DFT results

Boltzmann equation in PET-MAD, on a structure that the potential relaxed and DFT didn't gives monoclinic PdSnF8 (space group C2, monoclinic) (temperature: 300) a ratio of coherences' conductivity κ_C to total lattice thermal conductivity at room temperature (Boltzmann equation, machine-learned force field) of 7 %, a relative weight of the four-phonon channel in the scattering of phonons that carry heat, from MLIP-based Boltzmann transport at room temperature of 11 % and a MFP below which phonons contribute 50% of κ_lat at room temperature (ML potential, BTE) of 18.7 nm.
r2SCAN+rVV10 gives orthorhombic ScRuP (space group Pnma, orthorhombic) a magnetic moment per atom of 0.00 μB per atom.
r2SCAN+rVV10 gives tetragonal MgInGaSe4 (space group I-4, tetragonal) a computed bandgap of 2.06 eV.
r2SCAN predicts that tetragonal ZrGa (space group I4_1/amd, tetragonal) has a computed bandgap of 0.00 eV.
isotropic Eliashberg theory in r2SCAN predicts that tetragonal LiPdH (space group I4_1md, tetragonal) has a r2SCAN superconducting transition temperature from isotropic Eliashberg theory of 2.4 K.
PBEsol predicts that tetragonal ZrCdIn2 (space group P4/mmm, tetragonal) has a crystallographic density D_x of 8.58 g cm⁻³ and a DOS at E_F of 0.30 per eV per atom.
r2SCAN+rVV10 gives orthorhombic Lu3BC3 (space group Cmcm, orthorhombic) a ΔE_f of -0.67 eV/atom.
r2SCAN+rVV10 gives rhombohedral BiCuBr (space group R-3m, rhombohedral) an electron effective mass for density of states calculations of 0.06 m0, a lightest principal electron mass of 0.04 m0, a largest principal value of the conduction-band effective mass tensor of 0.19 m0, an energy of the next band above the CBM at the same k-point, relative to the CBM of 2.08 eV, a DOS effective mass m_d* for holes of 1.60 m0 and a lowest hole effective mass in any crystal direction of 0.28 m0.
r2SCAN predicts that normal spinel Mg2TiO4 (space group Fd-3m) has a ΔE_f of -3.16 eV/atom. In experiments on it, the formation enthalpy is -2164 kJ/mol (298 K).
r2SCAN predicts that orthorhombic NaIn2 (space group Imma, orthorhombic) has a magnetic moment per atom of 0.00 μB per atom.
DD-r2SCANH with spin-orbit coupling predicts that orthorhombic Sr2BiVO6 (space group Cmc2_1, orthorhombic) has a computed bandgap of 5.03 eV.
r2SCAN, of the electrons alone, at long wavelengths predicts that tetragonal Rb3TaO4 (space group I-42m, tetragonal) has an index of refraction of 1.597 and a Δn of 0.005.